low-density a-InGaZnO4 (ρ = 5.53 g/cm³), In atom (bonded to 6 O; 2.72 Å from the defect) at interstitial H (charge +1; as a hydroxyl; nearest metals Zn at 2.4 Å, In at 2.6 Å, In at 2.7 Å, Ga at 2.9 Å and In at 3.4 Å); LAK on r2SCAN geometries (remark: such values missed their lab check, which had only other elements; a learned potential made the glass; includes a lasting rearrangement of the glass); ¹¹⁵In NQCC (C_Q): 297 MHz
amorphous In-Ga-Zn-O (In:Ga:Zn = 10:1:1), In atom (bonded to 5 O at 2.06 to 2.36 Å), defect-free quenched configuration #3; HSE06 on r2SCAN geometries (remark: such values missed their lab check, which had only other elements; a learned potential made the glass; the sign means little, as η is near 1); ¹¹⁵In NQCC (C_Q): 245 MHz
amorphous In-Ga-Zn oxide (In:Ga:Zn = 4:1:1), In atom (bonded to 5 O; 2.59 Å from the defect) at interstitial H (charge +1; as a hydroxyl; nearest metals In at 2.6 Å, In at 2.6 Å, In at 2.7 Å, In at 3.2 Å and In at 3.5 Å); HSE06 on r2SCAN geometries (remark: such values missed their lab check, which had only other elements; a learned potential made the glass; the structure isn't a minimum in HSE06); ¹¹⁵In NQCC (C_Q): 279 MHz
a-InGaO (In:Ga = 3:1), In atom (bonded to 5 O at 2.04 to 2.13 Å), defect-free quenched configuration #1; HSE06 on r2SCAN geometries (remark: such values missed their lab check, which had only other elements; a learned potential made the glass); ¹¹⁵In NQCC (C_Q): 279 MHz
amorphous In2O3, In atom (bonded to 5 O; to 6 O without the defect; 2.55 Å from the defect) at an O vacancy (charge +2; the missing O was bonded to 4 In; nearest metals In at 2.0 Å, In at 2.4 Å, In at 2.5 Å, In at 2.7 Å and In at 3.2 Å); r²SCAN (remark: such values missed their lab check, which had only other elements; a learned potential made the glass; includes a lasting rearrangement of the glass); ¹¹⁵In NQCC (C_Q): 322 MHz; electric field gradient asymmetry parameter: 0.30
amorphous In-Ga-Zn oxide (In:Ga:Zn = 2:1:1), In atom (bonded to 6 O; 3.91 Å from the defect) at interstitial H (charge -1; as H on metal; nearest metals In at 1.8 Å, In at 1.9 Å, Ga at 2.8 Å, In at 3.4 Å and Ga at 3.5 Å); LAK on r2SCAN geometries (remark: such values missed their lab check, which had only other elements; a learned potential made the glass; usually not the lowest form at this charge); ¹¹⁵In NQCC (C_Q): 122 MHz